DFT results

RPBE + transition-state theory with r2SCAN vibrations predicts that WSi2 (tungsten disilicide) (No. 139) (0.2 at.% W-rich) (remark: the same calculation in r2SCAN missed its lab check on diffusion in compounds; a lower path may exist; may not be converged with the cell's size) has an Arrhenius activation energy of the c-axis mass-transport diffusion coefficient of W (not the tracer coefficient) at 300 °C of 3.11 eV, a log₁₀(Dc / cm² s⁻¹) for net W transport at 100 °C (non-tracer) of -45.8, a log₁₀(Dc / cm² s⁻¹) for net W transport at 300 °C (non-tracer) of -31.1 and a log₁₀(Dc / cm² s⁻¹) for net W transport at 400 °C (non-tracer) of -27.1.